Relaxed structures from a DFT study of the etch step (*O)3SiF + HF(g) + NH3(g) → (*O)2SiF2 + *OH + NH3(g) (HF breaking the Si-O back bond, with NH3 as the proton's relay; once the site has reacted with 1 HF) on bare α-quartz SiO2(0001), closed by siloxane bridges

They can include metastable forms, forms that only their symmetry keeps from distorting, and reference structures, such as a clean host or a free molecule. Many lattices were held, and may come from another functional. Learned potentials proposed many of the starting structures, and made any amorphous part.

A slab (2 F, 19 H, 1 N, 77 O and 35 Si atoms), relaxed in r2SCAN+rVV10 with the first 56 atoms held:
134
Lattice="12.8783 0 0 -6.4392 11.153 0 0 0 25" pbc="T T F"
O 4.898 0.035 6
H 0.004 0.703 6.009
O 0.299 1.628 6
H 8.283 2.296 6.009
O 8.578 3.221 6
H 3.683 3.89 6.009
O 3.978 4.815 6
H -0.916 5.483 6.009
O -0.621 6.408 6
H 7.363 7.076 6.009
O 7.658 8.001 6
H 2.764 8.669 6.009
O 3.058 9.595 6
H -1.836 10.263 6.009
H 6.634 0.006 6.192
H 2.035 1.599 6.192
H 10.314 3.192 6.192
H 5.714 4.786 6.192
H 1.115 6.379 6.192
H -3.484 7.972 6.192
H 4.794 9.565 6.192
O 7.541 0.274 6.441
O 2.942 1.867 6.441
O -1.658 3.46 6.441
O 6.621 5.053 6.441
O 2.022 6.647 6.441
O -2.578 8.24 6.441
O 5.701 9.833 6.441
Si 4.106 0.968 7.098
Si -0.493 2.562 7.098
Si 7.786 4.155 7.098
Si 3.187 5.748 7.098
Si -1.413 7.341 7.098
Si 6.866 8.935 7.098
Si 2.267 10.528 7.098
O 9.677 0.513 7.697
O 5.077 2.107 7.697
O 0.478 3.7 7.697
O 8.757 5.293 7.697
O 4.157 6.887 7.697
O -0.442 8.48 7.697
O -5.042 10.073 7.697
O -0.869 1.538 8.291
O 7.41 3.131 8.291
O 2.81 4.724 8.291
O -1.789 6.317 8.291
O 6.49 7.911 8.291
O 1.891 9.504 8.291
O -2.709 11.097 8.291
Si 10.744 0.739 8.89
Si 6.144 2.333 8.89
Si 1.545 3.926 8.89
Si -3.054 5.519 8.89
Si 5.225 7.113 8.89
Si 0.625 8.706 8.89
Si -3.974 10.299 8.89
O 6.544 0.878 9.448
O 10.218 4.055 9.41
O 4.71 10.436 9.443
O 1.932 2.478 9.472
O 5.643 5.665 9.457
O 0.985 7.245 9.484
O -3.545 8.857 9.462
O 10.165 1.587 10.137
O 5.541 3.165 10.126
O 0.932 4.751 10.141
O -3.634 6.357 10.134
O 4.627 7.945 10.13
O 0.052 9.547 10.138
O -4.579 11.133 10.129
Si 1.86 1.472 10.728
Si 10.298 3.1 10.709
Si 5.574 4.664 10.714
Si -3.621 7.857 10.72
Si 4.629 9.449 10.708
Si 0.042 11.051 10.722
Si 0.937 6.26 10.753
H -0.466 3.803 11.018
O -1.233 3.468 11.501
O 7.729 0.278 11.675
O 0.547 1.596 11.674
O 3.111 1.821 11.687
O 4.27 4.797 11.67
O 6.846 4.962 11.665
O -0.35 6.248 11.739
O 2.202 6.61 11.689
O 7.943 7.988 11.662
O -2.364 8.176 11.691
O 3.323 9.566 11.66
O 5.884 9.798 11.667
O -1.268 11.151 11.675
O 9.148 3.305 11.818
Si 7.878 0.359 13.294
Si 0.487 1.485 13.298
Si 3.246 1.907 13.302
Si 4.244 4.621 13.293
Si 6.999 5.054 13.281
Si 2.335 6.69 13.309
Si 7.907 7.812 13.284
Si -2.238 8.274 13.309
Si 3.28 9.414 13.286
Si 6.019 9.887 13.278
Si -1.292 11.003 13.302
Si 8.991 3.046 13.414
Si -0.401 6.133 13.373
O 8.962 1.463 13.675
O 4.285 3.063 13.689
O 7.989 6.256 13.669
O 3.356 7.861 13.7
O -1.219 9.446 13.707
O -5.85 11.065 13.683
O 7.569 3.67 13.847
O 1.934 10.073 13.835
O 3.79 0.499 13.862
O 6.418 0.625 13.928
O 1.791 2.206 13.93
O -0.306 4.635 13.915
O 2.905 5.29 13.862
O 5.543 5.333 13.923
O -1.731 6.861 13.891
O 0.882 6.947 13.941
O 6.568 8.484 13.853
O -3.698 8.565 13.929
O 4.568 10.147 13.928
O -0.819 2.068 13.995
O 10.116 3.782 14.291
Si -1.222 3.501 14.614
F -0.899 3.575 16.147
H 0.13 0.144 16.233
F 10.2 1.469 16.217
H 10.971 0.895 16.435
H 5.491 10.148 16.66
N 5.746 11.12 16.801
H 12.456 0.075 17.772
